According to r2SCAN, monoclinic magnesium tungsten nitride Mg3W2N6 (C2/m, No. 12) has a density ρ of 7.36 g/cc, an energy relative to competing phases of 224 meV/atom and a cohesion energy of 5.28 eV atom⁻¹.
At the r2SCAN level, Bi2O3 (I213) (no spin) shows a density ρ of 8.54 g/cc and a cohesion energy of 3.81 eV atom⁻¹. Experiment gives Bi2O3 (monoclinic, P21/c) a cohesive energy of 3.573 eV per atom (0 K). Experiment gives Bi2O3 (α (bismite), P21/c) a density of 9.371 g/cm³ (X-ray).